Relaxed structures from a DFT study of Ru(acac)2(CO)2 adsorbed on Ru(10-15) precovered with 5.9 Si per nm²

They can include metastable forms and reference structures, such as a clean host or a free molecule. Learned potentials proposed many of the starting structures, and made any amorphous part.

A slab (C12H14O6Ru101Si10), relaxed in rev-vdW-DF2 with the first 50 atoms held:
143
Lattice="14.2115 0 0 -6.4626 11.9131 0 0 0 27.5" pbc="T T F"
Ru 7.378 0.919 6
Ru 6.086 3.301 6
Ru 4.793 5.684 6
Ru 3.501 8.067 6
Ru 2.208 10.449 6
Ru 0.273 0.148 6.134
Ru -1.02 2.53 6.134
Ru -2.312 4.913 6.134
Ru -3.605 7.296 6.134
Ru -4.897 9.678 6.134
Ru 4.793 1.058 6.803
Ru 3.501 3.441 6.803
Ru 2.208 5.824 6.803
Ru 0.916 8.206 6.803
Ru -0.377 10.589 6.803
Ru 11.899 0.287 6.937
Ru 10.607 2.67 6.937
Ru 9.314 5.053 6.937
Ru 8.022 7.435 6.937
Ru 6.729 9.818 6.937
Ru 2.208 1.198 7.607
Ru 0.916 3.581 7.607
Ru -0.377 5.963 7.607
Ru -1.669 8.346 7.607
Ru -2.962 10.729 7.607
Ru 9.314 0.427 7.741
Ru 8.022 2.81 7.741
Ru 6.729 5.192 7.741
Ru 5.437 7.575 7.741
Ru 4.144 9.957 7.741
Ru -0.377 1.338 8.41
Ru -1.669 3.72 8.41
Ru -2.962 6.103 8.41
Ru -4.254 8.485 8.41
Ru -5.547 10.868 8.41
Ru 6.729 0.567 8.544
Ru 5.437 2.949 8.544
Ru 4.144 5.332 8.544
Ru 2.852 7.714 8.544
Ru 1.559 10.097 8.544
Ru 11.25 1.477 9.214
Ru 9.957 3.86 9.214
Ru 8.665 6.242 9.214
Ru 7.372 8.625 9.214
Ru 6.08 11.008 9.214
Ru 4.144 0.706 9.348
Ru 2.852 3.089 9.348
Ru 1.559 5.471 9.348
Ru 0.267 7.854 9.348
Ru -1.026 10.237 9.348
Ru 8.631 1.599 10.008
Ru 7.333 3.978 10.017
Ru 6.042 6.36 10.016
Ru 4.754 8.751 10.006
Ru 3.466 11.132 10.002
Ru 1.556 0.842 10.171
Ru 0.264 3.23 10.166
Ru -1.023 5.613 10.177
Ru -2.315 7.995 10.176
Ru -3.609 10.371 10.17
Ru 2.2 8.905 10.842
Ru 0.91 11.288 10.843
Ru 6.072 1.761 10.866
Ru 4.777 4.131 10.868
Ru 3.496 6.525 10.851
Ru 13.178 0.982 10.966
Ru 11.88 3.358 10.962
Ru 10.592 5.745 10.96
Ru 9.296 8.128 10.963
Ru 8.007 10.513 10.966
Ru 10.582 1.116 11.648
Ru 3.501 1.883 11.558
Ru 2.225 4.303 11.553
Ru 0.928 6.679 11.581
Ru 6.703 8.256 11.649
Ru -0.364 9.057 11.573
Ru -1.656 11.444 11.573
Ru 9.284 3.499 11.651
Ru 7.996 5.878 11.651
Ru 5.413 10.647 11.65
Ru 0.876 1.993 12.522
Ru -0.46 4.398 12.505
Ru -1.727 6.773 12.512
Ru -3.021 9.142 12.509
Ru -4.309 11.545 12.524
Ru 8.031 1.271 12.574
Ru 6.739 3.649 12.586
Ru 5.457 6.05 12.564
Ru 4.137 8.425 12.595
Ru 2.841 10.79 12.603
Ru 12.474 2.139 13.194
Ru 11.184 4.529 13.191
Ru 9.895 6.907 13.19
Ru 8.601 9.288 13.191
Ru 7.3 11.669 13.192
Ru 1.575 8.584 13.338
Ru 0.291 10.933 13.336
Ru 5.438 1.392 13.401
Ru 2.844 6.231 13.374
Ru 4.111 3.792 13.539
Si 10.018 2.35 13.74
Si 8.708 4.724 13.747
Si 7.436 7.119 13.747
Si 6.131 9.485 13.743
Si 4.833 11.875 13.742
Si 1.582 3.969 13.8
Si 2.925 1.57 13.913
Si 0.362 6.373 13.882
Si -0.92 8.75 13.885
Si -2.222 11.099 13.858
C 4.195 4.954 15.051
H 7.855 0.052 15.152
O 3.966 6.084 15.44
H -5.154 11.442 15.481
O 5.9 1.883 15.561
O 2.959 1.704 15.794
H 0.421 0.975 15.955
C 7.663 0.408 16.192
C 7.051 1.766 16.179
C 1.142 0.227 16.326
Ru 4.435 3.212 16.316
H 8.621 0.385 16.727
C 2.414 0.892 16.712
H 0.495 11.61 16.653
C 7.674 2.828 16.823
H 8.045 6.021 16.834
O 5.906 4.455 16.968
C 7.135 4.11 17.074
H 8.685 2.65 17.188
C 3.089 4.114 17.185
H -5.753 11.585 17.166
C 8.031 5.208 17.578
H 9.057 4.86 17.739
O 2.231 4.624 17.775
C 2.982 0.661 17.948
O 4.87 2.139 18.067
C 4.186 1.172 18.512
H 7.62 5.624 18.509
H -4.016 11.856 18.568
H -1.214 11.499 19.473
C 4.717 0.509 19.756
H 5.424 1.175 20.264
H 3.905 0.224 20.437

A slab (C12H14O6Ru101Si10), relaxed in rev-vdW-DF2 with the first 50 atoms held:
143
Lattice="14.2115 0 0 -6.4626 11.9131 0 0 0 27.5" pbc="T T F"
Ru 7.378 0.919 6
Ru 6.086 3.301 6
Ru 4.793 5.684 6
Ru 3.501 8.067 6
Ru 2.208 10.449 6
Ru 0.273 0.148 6.134
Ru -1.02 2.53 6.134
Ru -2.312 4.913 6.134
Ru -3.605 7.296 6.134
Ru -4.897 9.678 6.134
Ru 4.793 1.058 6.803
Ru 3.501 3.441 6.803
Ru 2.208 5.824 6.803
Ru 0.916 8.206 6.803
Ru -0.377 10.589 6.803
Ru 11.899 0.287 6.937
Ru 10.607 2.67 6.937
Ru 9.314 5.053 6.937
Ru 8.022 7.435 6.937
Ru 6.729 9.818 6.937
Ru 2.208 1.198 7.607
Ru 0.916 3.581 7.607
Ru -0.377 5.963 7.607
Ru -1.669 8.346 7.607
Ru -2.962 10.729 7.607
Ru 9.314 0.427 7.741
Ru 8.022 2.81 7.741
Ru 6.729 5.192 7.741
Ru 5.437 7.575 7.741
Ru 4.144 9.957 7.741
Ru -0.377 1.338 8.41
Ru -1.669 3.72 8.41
Ru -2.962 6.103 8.41
Ru -4.254 8.485 8.41
Ru -5.547 10.868 8.41
Ru 6.729 0.567 8.544
Ru 5.437 2.949 8.544
Ru 4.144 5.332 8.544
Ru 2.852 7.714 8.544
Ru 1.559 10.097 8.544
Ru 11.25 1.477 9.214
Ru 9.957 3.86 9.214
Ru 8.665 6.242 9.214
Ru 7.372 8.625 9.214
Ru 6.08 11.008 9.214
Ru 4.144 0.706 9.348
Ru 2.852 3.089 9.348
Ru 1.559 5.471 9.348
Ru 0.267 7.854 9.348
Ru -1.026 10.237 9.348
Ru 8.635 1.597 10.005
Ru 7.333 3.981 10.016
Ru 6.039 6.361 10.018
Ru 4.753 8.745 10.011
Ru 3.465 11.132 10.004
Ru 1.561 0.841 10.164
Ru 0.262 3.226 10.168
Ru -1.029 5.616 10.168
Ru -2.314 7.995 10.177
Ru -3.606 10.376 10.176
Ru 6.084 1.757 10.849
Ru 2.206 8.904 10.846
Ru 0.91 11.284 10.841
Ru 4.774 4.137 10.866
Ru 3.493 6.513 10.869
Ru 13.177 0.983 10.964
Ru 11.883 3.36 10.963
Ru 10.588 5.744 10.962
Ru 9.299 8.129 10.959
Ru 8 10.511 10.963
Ru 3.528 1.908 11.549
Ru 9.283 3.499 11.649
Ru 2.192 4.295 11.559
Ru 0.937 6.672 11.571
Ru -0.362 9.056 11.575
Ru 5.413 10.644 11.648
Ru -1.652 11.437 11.582
Ru 10.584 1.114 11.651
Ru 7.993 5.881 11.652
Ru 6.702 8.256 11.651
Ru 0.861 2.031 12.517
Ru -0.431 4.387 12.51
Ru -1.738 6.777 12.51
Ru -3.018 9.154 12.509
Ru -4.318 11.509 12.504
Ru 8.024 1.258 12.595
Ru 6.754 3.66 12.565
Ru 5.44 6.042 12.595
Ru 4.151 8.42 12.58
Ru 2.84 10.795 12.603
Ru 12.471 2.141 13.197
Ru 11.182 4.528 13.189
Ru 9.892 6.91 13.19
Ru 8.605 9.287 13.189
Ru 7.307 11.675 13.193
Ru 1.561 8.577 13.344
Ru 0.297 10.943 13.338
Ru 5.48 1.375 13.37
Ru 2.842 6.177 13.415
Ru 4.123 3.774 13.543
Si 10.003 2.348 13.741
Si 8.728 4.734 13.747
Si 6.152 9.501 13.737
Si 4.837 11.87 13.742
Si 2.902 1.541 13.788
Si 0.337 6.365 13.849
Si 7.416 7.105 13.756
Si 1.59 3.997 13.913
Si -0.928 8.754 13.882
Si -2.213 11.124 13.885
C 5.141 3.204 15.043
H -0.948 3.005 15.335
H 3.875 8.732 15.407
O 5.949 2.399 15.457
H 2.089 8.758 15.473
O 3.339 6.222 15.713
O 1.627 3.818 15.752
C 3.018 8.554 16.072
C 0.88 2.924 16.442
C -0.584 3.138 16.383
Ru 3.71 4.262 16.351
H -0.831 4.181 16.641
C 3.006 7.151 16.571
H 3.01 9.283 16.892
H -1.127 2.442 17.032
C 5.327 4.811 16.997
C 1.447 1.876 17.115
O 3.815 2.356 17.104
H -3.598 11.361 17.105
C 2.835 1.578 17.306
O 6.327 5.199 17.433
H 0.751 1.164 17.56
C 3.183 0.214 17.832
C 2.611 6.943 17.899
H 4.264 0.137 17.993
O 2.752 4.574 18.155
H 2.35 7.846 18.448
C 2.429 5.733 18.587
H 2.645 0.013 18.771
H 0.858 5.165 19.92
C 1.797 5.739 19.954
H 1.583 6.753 20.309
H 2.461 5.23 20.667

A slab (C12H14O6Ru101Si10), relaxed in rev-vdW-DF2 with the first 50 atoms held:
143
Lattice="14.2115 0 0 -6.4626 11.9131 0 0 0 27.5" pbc="T T F"
Ru 7.378 0.919 6
Ru 6.086 3.301 6
Ru 4.793 5.684 6
Ru 3.501 8.067 6
Ru 2.208 10.449 6
Ru 0.273 0.148 6.134
Ru -1.02 2.53 6.134
Ru -2.312 4.913 6.134
Ru -3.605 7.296 6.134
Ru -4.897 9.678 6.134
Ru 4.793 1.058 6.803
Ru 3.501 3.441 6.803
Ru 2.208 5.824 6.803
Ru 0.916 8.206 6.803
Ru -0.377 10.589 6.803
Ru 11.899 0.287 6.937
Ru 10.607 2.67 6.937
Ru 9.314 5.053 6.937
Ru 8.022 7.435 6.937
Ru 6.729 9.818 6.937
Ru 2.208 1.198 7.607
Ru 0.916 3.581 7.607
Ru -0.377 5.963 7.607
Ru -1.669 8.346 7.607
Ru -2.962 10.729 7.607
Ru 9.314 0.427 7.741
Ru 8.022 2.81 7.741
Ru 6.729 5.192 7.741
Ru 5.437 7.575 7.741
Ru 4.144 9.957 7.741
Ru -0.377 1.338 8.41
Ru -1.669 3.72 8.41
Ru -2.962 6.103 8.41
Ru -4.254 8.485 8.41
Ru -5.547 10.868 8.41
Ru 6.729 0.567 8.544
Ru 5.437 2.949 8.544
Ru 4.144 5.332 8.544
Ru 2.852 7.714 8.544
Ru 1.559 10.097 8.544
Ru 11.25 1.477 9.214
Ru 9.957 3.86 9.214
Ru 8.665 6.242 9.214
Ru 7.372 8.625 9.214
Ru 6.08 11.008 9.214
Ru 4.144 0.706 9.348
Ru 2.852 3.089 9.348
Ru 1.559 5.471 9.348
Ru 0.267 7.854 9.348
Ru -1.026 10.237 9.348
Ru 8.63 1.605 10.002
Ru 7.339 3.983 10.007
Ru 6.048 6.361 10.013
Ru 4.754 8.742 10.007
Ru 3.46 11.128 10.006
Ru 1.562 0.846 10.178
Ru 0.263 3.227 10.172
Ru -1.037 5.598 10.168
Ru -2.327 7.998 10.157
Ru -3.618 10.377 10.169
Ru 6.074 1.755 10.848
Ru 3.488 6.52 10.85
Ru 2.205 8.903 10.835
Ru 0.904 11.284 10.836
Ru 4.779 4.138 10.85
Ru 13.186 0.961 10.972
Ru 11.88 3.375 10.995
Ru 10.583 5.74 10.989
Ru 9.306 8.116 11.01
Ru 8.002 10.502 10.982
Ru -0.391 9.043 11.548
Ru 10.574 1.105 11.639
Ru 3.506 1.904 11.568
Ru 2.204 4.289 11.569
Ru 0.894 6.651 11.568
Ru 5.408 10.635 11.648
Ru -1.666 11.434 11.561
Ru 9.294 3.507 11.664
Ru 8.001 5.877 11.657
Ru 6.699 8.257 11.651
Ru -1.699 6.81 12.427
Ru 0.864 2.001 12.493
Ru -0.414 4.43 12.506
Ru -2.996 9.149 12.485
Ru -4.313 11.539 12.512
Ru 7.984 1.254 12.603
Ru 6.681 3.631 12.612
Ru 5.387 6.018 12.626
Ru 4.129 8.408 12.613
Ru 2.815 10.774 12.609
Ru 12.474 2.083 13.188
Ru 8.579 9.292 13.211
Ru 7.317 11.65 13.194
Ru 9.912 6.89 13.293
Ru 1.554 8.535 13.297
Ru 0.275 10.951 13.325
Ru 5.436 1.41 13.355
Ru 4.141 3.799 13.353
Ru 11.184 4.491 13.435
Ru 2.818 6.189 13.362
Si 9.936 2.3 13.697
Si 8.64 4.708 13.725
Si 7.402 7.093 13.72
Si 4.816 11.84 13.727
Si 6.118 9.486 13.751
Si 2.941 1.609 13.882
Si 1.64 4.03 13.886
Si -0.91 8.838 13.919
Si -2.216 11.125 13.871
Si 0.246 6.389 13.99
C -1.915 3.851 14.926
O -1.384 2.774 15.194
O -3.572 6.894 15.388
H 9.015 9.173 15.525
O -0.649 6.683 15.551
C -0.849 8.135 15.759
C -3.399 8.089 16.003
H 1.279 8.426 16.089
Ru -2.282 5.379 16.187
C -2.164 8.588 16.263
C -4.649 8.784 16.421
C 0.319 8.664 16.578
H 0.259 9.758 16.683
C 10.576 4.328 16.835
H -2.118 9.52 16.832
H 8.87 8.091 16.923
O -0.729 4.351 17.07
H -4.438 9.647 17.066
O 9.731 3.671 17.278
H 1.926 4.253 17.572
H 0.319 8.202 17.58
O -2.394 6.491 17.961
H 1.008 2.836 18.108
C -0.089 4.676 18.131
C 1.189 3.9 18.313
C -1.606 6.451 18.966
C -0.467 5.641 19.073
H 1.611 4.025 19.317
H -2.064 8.414 19.676
H 0.157 5.754 19.958
C -1.97 7.395 20.081
H -2.955 7.117 20.486
H -1.231 7.387 20.889

A slab (C12H14O6Ru101Si10), relaxed in rev-vdW-DF2 with the first 50 atoms held:
143
Lattice="14.2115 0 0 -6.4626 11.9131 0 0 0 27.5" pbc="T T F"
Ru 7.378 0.919 6
Ru 6.086 3.301 6
Ru 4.793 5.684 6
Ru 3.501 8.067 6
Ru 2.208 10.449 6
Ru 0.273 0.148 6.134
Ru -1.02 2.53 6.134
Ru -2.312 4.913 6.134
Ru -3.605 7.296 6.134
Ru -4.897 9.678 6.134
Ru 4.793 1.058 6.803
Ru 3.501 3.441 6.803
Ru 2.208 5.824 6.803
Ru 0.916 8.206 6.803
Ru -0.377 10.589 6.803
Ru 11.899 0.287 6.937
Ru 10.607 2.67 6.937
Ru 9.314 5.053 6.937
Ru 8.022 7.435 6.937
Ru 6.729 9.818 6.937
Ru 2.208 1.198 7.607
Ru 0.916 3.581 7.607
Ru -0.377 5.963 7.607
Ru -1.669 8.346 7.607
Ru -2.962 10.729 7.607
Ru 9.314 0.427 7.741
Ru 8.022 2.81 7.741
Ru 6.729 5.192 7.741
Ru 5.437 7.575 7.741
Ru 4.144 9.957 7.741
Ru -0.377 1.338 8.41
Ru -1.669 3.72 8.41
Ru -2.962 6.103 8.41
Ru -4.254 8.485 8.41
Ru -5.547 10.868 8.41
Ru 6.729 0.567 8.544
Ru 5.437 2.949 8.544
Ru 4.144 5.332 8.544
Ru 2.852 7.714 8.544
Ru 1.559 10.097 8.544
Ru 11.25 1.477 9.214
Ru 9.957 3.86 9.214
Ru 8.665 6.242 9.214
Ru 7.372 8.625 9.214
Ru 6.08 11.008 9.214
Ru 4.144 0.706 9.348
Ru 2.852 3.089 9.348
Ru 1.559 5.471 9.348
Ru 0.267 7.854 9.348
Ru -1.026 10.237 9.348
Ru 8.635 1.6 10.008
Ru 7.338 3.981 10.007
Ru 6.046 6.366 10.003
Ru 4.752 8.748 10.004
Ru 3.459 11.13 9.998
Ru 1.555 0.84 10.183
Ru 0.267 3.226 10.18
Ru -1.025 5.611 10.177
Ru -2.317 7.991 10.178
Ru -3.612 10.377 10.184
Ru 3.489 6.518 10.836
Ru 2.197 8.898 10.835
Ru 0.902 11.287 10.849
Ru 6.08 1.755 10.851
Ru 4.785 4.137 10.853
Ru 13.181 0.969 10.985
Ru 11.876 3.37 10.984
Ru 10.588 5.74 10.973
Ru 9.295 8.135 10.987
Ru 8.002 10.507 10.988
Ru 10.578 1.12 11.648
Ru 3.509 1.904 11.56
Ru 2.21 4.284 11.566
Ru 7.991 5.876 11.648
Ru 0.922 6.672 11.563
Ru 6.698 8.264 11.65
Ru -0.367 9.053 11.559
Ru -1.667 11.435 11.565
Ru 9.281 3.496 11.652
Ru 5.404 10.639 11.661
Ru 0.881 2.021 12.47
Ru -0.433 4.395 12.502
Ru -1.725 6.773 12.514
Ru -3.008 9.156 12.492
Ru -4.301 11.538 12.503
Ru 8.002 1.258 12.612
Ru 6.706 3.638 12.62
Ru 5.403 6.015 12.609
Ru 4.137 8.408 12.591
Ru 2.797 10.768 12.61
Ru 12.472 2.178 13.215
Ru 11.175 4.535 13.198
Ru 9.901 6.888 13.186
Ru 2.858 6.178 13.345
Ru 1.567 8.556 13.348
Ru 8.582 9.265 13.259
Ru 5.446 1.415 13.355
Ru 4.156 3.799 13.357
Ru 0.265 10.946 13.36
Ru 7.248 11.636 13.412
Si 9.992 2.352 13.74
Si 7.408 7.059 13.73
Si 4.708 11.873 13.7
Si 8.707 4.718 13.752
Si 6.094 9.45 13.751
Si 2.962 1.611 13.862
Si 1.672 4.001 13.883
Si 0.367 6.366 13.879
Si -0.9 8.759 13.869
Si -2.221 11.13 13.877
C 13.737 0.849 14.968
H -3.491 7.626 15.198
O -0.744 1.983 15.32
H 4.387 7.508 15.381
O -5.212 9.662 15.47
O 6.095 9.628 15.698
H 3.546 8.963 15.897
C -4.082 9.493 16.104
C -3.585 8.091 16.207
C 4.255 8.193 16.243
Ru 7.606 11.064 16.219
C 5.55 8.819 16.613
H -2.608 8.022 16.701
C -3.381 10.541 16.699
O 1.399 0.347 16.823
H 9.883 7.49 16.756
C -3.857 11.853 16.948
H 4.533 0.911 16.97
C 12.775 0.077 17.147
H 3.828 7.632 17.082
H -2.392 10.309 17.098
H 3.144 1.966 17.402
C 3.568 0.959 17.494
O 11.958 0.592 17.785
C 6.125 8.555 17.843
O 8.042 9.993 17.966
C 7.33 9.041 18.414
H 5.577 7.838 18.454
H 3.75 0.749 18.561
H 8.591 7.617 19.381
C 7.85 8.383 19.664
H 7.053 7.886 20.23
H 8.359 9.124 20.293
